{"compound": "gaseous ZrCl3(NEt2)⁺", "system": "doublet, cation of: trichloro(diethylamido)zirconium", "method": "ωB97X-D3(BJ)", "Hirshfeld charge on the Zr atom [e]": 0.71, "Hirshfeld charge on each Cl atom [e]": -0.09, "Hirshfeld charge on the diethylamido ligand [e]": 0.56, "Hirshfeld spin population on the Zr atom": 0.04, "Hirshfeld spin population on each Cl atom": 0.01, "Hirshfeld spin population on the diethylamido ligand": 0.94}
{"compound": "gaseous ZrCl2(NEtMe)⁺", "system": "singlet, rearranged, cation of: dichloro(ethylmethylamido)zirconium", "method": "ωB97X-D3(BJ)", "Hirshfeld charge on the Zr atom [e]": 0.85, "Hirshfeld charge on each Cl atom [e]": -0.10}
{"compound": "gaseous ZrMe(OMe)⁻", "system": "doublet, anion of: methoxo(methyl)zirconium", "method": "ωB97X-D3(BJ)", "Hirshfeld charge on the Zr atom [e]": -0.20, "Hirshfeld charge on the methyl ligand [e]": -0.43, "Hirshfeld charge on the methoxo ligand [e]": -0.37, "Hirshfeld spin population on the Zr atom": 0.99, "Hirshfeld spin population on the methyl ligand": 0.01, "Hirshfeld spin population on the methoxo ligand": 0.00}
{"compound": "gaseous ZrCl2(OMe)2⁻", "system": "doublet, anion of: dichlorodimethoxozirconium", "method": "ωB97X-D3(BJ)", "Hirshfeld charge on the Zr atom [e]": 0.44, "Hirshfeld charge on each Cl atom [e]": -0.38, "Hirshfeld charge on each methoxo ligand [e]": -0.34, "Hirshfeld spin population on the Zr atom": 0.87, "Hirshfeld spin population on each Cl atom": 0.03, "Hirshfeld spin population on each methoxo ligand": 0.04}